Calculated properties

Formula & Symmetry & Case & Method & Result \\
\hline
rhombohedral silver chromium bromide Ag$_2$CrBr$_6$ & R$\bar{3}$ & 2D form, 1 layer & rev-vdW-DF2 & work function 6.4 eV \\
monoclinic TeAsI & C2/m & Se-for-As substitution, 1 in 12 & MACE-MPA-0+D3(BJ) (machine-learned potential) & substitution energy 0.5 eV \\
tetragonal Ca$_4$ZnAl intermetallic & P4/mmm & (110) surface plane, 7.8 Å film & HSE06 & work function 3.1 eV \\
CaScSe2 & P4/nmm & neutral C interstitial, 32-atom cell, from the pure elements & r2SCAN & formation energy 2.1 eV \\
trigonal ruthenium platinum nickel germanide Ru$_3$PtNi$_3$Ge$_4$ & P3m1 & - & AM05 & density of states within about 0.4 eV of the Fermi level 0.738 states/eV per atom \\
orthorhombic ordered Mg$_{0.4}$Cd$_{0.6}$S$_{0.2}$Te$_{0.8}$ & Imm2 & - & HSE06 & computed band gap 1.8 eV \\
TaMo2ReSe8 & Pmm2 & neutral Se vacancy (next to 1 Mo and 2 Ta), 24-atom cell & HSE06 & net spin moment of the cell 0.000 μB; largest spin moment on one atom 0.526 μB \\
tetragonal YAu$_4$Sn intermetallic & P4/mmm & (110) surface plane, 10.3 Å film & r2SCAN & mean distance to the nearest neighbour 2.952 Å; distance between the film's outermost nuclei 8.019 Å; shortest distance between two atoms 2.924 Å \\